Calculated properties

formula; symmetry; case; functional; remark; result
YSi; Pm-3m; -; PBEsol; -; "density of states within about 0.2 eV of the Fermi level 1.047 states/eV per atom; mean Fermi velocity 4.355 10⁵ m/s"
rhombohedral AlPt; R-3m, no. 166; -; r2SCAN; -; "density of states within about 0.2 eV of the Fermi level 0.255 states/eV per atom; mean Fermi velocity 10.26 10⁵ m/s; shear modulus (Hill average) 62.54 GPa; Young's modulus (Hill average) 169.3 GPa; energy relative to the P213 structure 283.8 meV/atom; Poisson's ratio (Hill average) 0.353"
trigonal AlBAs2; P-3m1, no. 164; -; PBE+D4; -; density of states within about 0.2 eV of the Fermi level 0.340 states/eV per atom
rhombohedral Al4C2Ge; R3m, no. 160; under an applied pressure of 4 GPa; LDA; -; density of states within about 0.2 eV of the Fermi level 0.251 states/eV per atom
antiperovskite AlGd3C; -; +0.5% (001) biaxial strain; r2SCAN; -; "density of states within about 0.2 eV of the Fermi level 0.405 states/eV per atom; spin polarisation near the Fermi level -19.58 %; largest spin moment on one atom 6.829 μB"
ZnCdO2; P4/mmm; -; RPBE; doubtful; density of states within about 0.2 eV of the Fermi level 0.040 states/eV per atom
SiSn; Cm; -; PBE; -; density of states within about 0.2 eV of the Fermi level 0.070 states/eV per atom
tetragonal InPt6As; P4/mmm, no. 123; with the lattice vectors of Pt6InSb; TPSS; -; density of states within about 0.2 eV of the Fermi level 0.705 states/eV per atom
trigonal NbTiC; P3m1, no. 156; (0001) biaxial strain, ε∥ = -1.5%, ε⊥ = 0; PBE; -; "density of states within about 0.2 eV of the Fermi level 0.949 states/eV per atom; mean Fermi velocity 2.619 10⁵ m/s; energy relative to the unstrained cell 9.236 meV/atom; mean in-plane stress, positive in tension -7.545 GPa"
Pb4C3Ge; Amm2; -3% biaxial strain in the (010) plane; r2SCAN; -; "density of states within about 0.2 eV of the Fermi level 0.181 states/eV per atom; mean in-plane stress, positive in tension -3.975 GPa"
orthorhombic WTaO4; Cmmm, no. 65; -; LAK; -; density of states within about 0.2 eV of the Fermi level 0.426 states/eV per atom
orthorhombic Ni2Pd3Co3; Pmm2, no. 25; -; PBEsol; -; "density of states within about 0.2 eV of the Fermi level 1.221 states/eV per atom; spin polarisation near the Fermi level -76.30 %; largest spin moment on one atom 1.872 μB"